DFT results

the reaction Ir(Me-amd)(CO)2* → Ir(Me-amd)(CO)* + CO* on Ir(111) precovered with 11.2 Al per nm² (1.61 nm² cell, Me-amd: N,N'-dimethylacetamidinate) was studied in harmonic transition-state theory on rev-vdW-DF2 (remark: this method missed its lab check on clean surfaces' barriers; the surface itself rearranges; an adsorbed state may be short-lived; the barrier may be far too high, as the path may not begin at the reactant's lowest pose; the search may have missed a lower arrangement of the layer; may be too fast, as any rise to the separated fragments isn't counted), where its log10 of the forward rate constant in s⁻¹ (200 °C) equals -4.8, its log10 of the forward rate constant in s⁻¹ (300 °C) equals -1.5 and its log10 of the forward rate constant in s⁻¹ (400 °C) equals 0.8.

Within harmonic transition-state theory on optB88-vdW//rev-vdW-DF2, HCl* decomposition into Cl* and H* on the Si-terminated (111) surface of CoSi<sub>2</sub> precovered with 5.4 N atoms per nm² (1.12 nm² cell) (remark: the same calculation in rev-vdW-DF2 missed its lab check on clean surfaces' barriers; the surface itself rearranges; the layer rearranges into a lower form than its reference; an adsorbed state may be short-lived; only a state on top of the layer, and a chemisorbed one may have been missed; counts from the reactant's rearranged layer; may include a further rebuilding of the surface; the layer is metastable) is found to have a log10 of the forward rate constant in s⁻¹ (200 °C) of 10.5, a log10 of the forward rate constant in s⁻¹ (300 °C) of 10.8 and a log10 of the forward rate constant in s⁻¹ (400 °C) of 11.0.

HCOOH* → CHOH* + O* on Mo(110) already carrying 4.5 × 10¹⁴ N(CH<sub>3</sub>)<sub>2</sub>/cm² (1.12 nm² cell) was studied in harmonic transition-state theory on optB88-vdW//rev-vdW-DF2 (remark: the same calculation in rev-vdW-DF2 missed its lab check on clean surfaces' barriers; the layer rearranges into a higher form than its reference, and a lower one may exist), where its log10 of the forward rate constant in s⁻¹ (200 °C) equals 9.7, its log10 of the forward rate constant in s⁻¹ (300 °C) equals 10.3, its log10 of the forward rate constant in s⁻¹ (400 °C) equals 10.7 and its log10 of the backward rate constant in s⁻¹ (300 °C, per site at unit coverages) equals -2.4.

Within harmonic transition-state theory on RPBE//rev-vdW-DF2, the reaction Ru(CH2CHCHCH2)(PhEt)* → Ru(CH2CHCHCH2)* + PhEt* on Ru(10-15) precovered with 1.2 PhEt per nm² (1.69 nm² cell, PhEt: ethylbenzene) (remark: an adsorbate's ring lies on the surface, and has nearly left its metal; the barrier may be too high, as the path starts above the reactants' lowest state; the saddle has no imaginary mode on a rigid slab; may be too fast, as any rise to the separated fragments isn't counted) is found to have a log10 of the forward rate constant in s⁻¹ (200 °C) of 2.7, a log10 of the forward rate constant in s⁻¹ (300 °C) of 4.4 and a log10 of the forward rate constant in s⁻¹ (400 °C) of 5.7.

Within harmonic transition-state theory on r2SCAN+rVV10//rev-vdW-DF2, the reaction Rh(Cp)* + H* → Rh* + CpH* on Rh(100) (remark: the same calculation in rev-vdW-DF2 missed its lab check on barriers; only an estimate, as no saddle converged) is found to have a log10 of the forward rate constant in s⁻¹ (200 °C, per site at unit coverages) of -3.4, a log10 of the forward rate constant in s⁻¹ (300 °C, per site at unit coverages) of -0.6, a log10 of the forward rate constant in s⁻¹ (400 °C, per site at unit coverages) of 1.3 and a log10 of the backward rate constant in s⁻¹ (300 °C, per site at unit coverages) of 3.5.

the dissociation of adsorbed CH<sub>3</sub>NC(CH<sub>3</sub>)NCH into adsorbed CH<sub>2</sub>NC(CH<sub>3</sub>)NCH and H on the Al/Ru-terminated RuAl(110) surface was studied in harmonic transition-state theory on RPBE//rev-vdW-DF2, where its log10 of the forward rate constant in s⁻¹ (200 °C) equals 3.7, its log10 of the forward rate constant in s⁻¹ (300 °C) equals 5.2, its log10 of the forward rate constant in s⁻¹ (400 °C) equals 6.2 and its log10 of the backward rate constant in s⁻¹ (300 °C, per site at unit coverages) equals 6.8.

Al(CH<sub>3</sub>)<sub>3</sub>(a) → Al(CH<sub>3</sub>)<sub>2</sub>(a) + CH<sub>3</sub>(a) at the Al-terminated NiAl(100) surface was studied in harmonic transition-state theory on rev-vdW-DF2 (remark: this method missed its lab check on barriers; it probably has a faster way to split; an earlier saddle may be higher), where its log10 of the forward rate constant in s⁻¹ (200 °C) equals 12.4, its log10 of the forward rate constant in s⁻¹ (300 °C) equals 12.4, its log10 of the forward rate constant in s⁻¹ (400 °C) equals 12.4, its log10 of the backward rate constant in s⁻¹ (300 °C, per site at unit coverages) equals 4.3 and its log10 of the reaction probability per collision from the gas (300 °C) equals 0.0.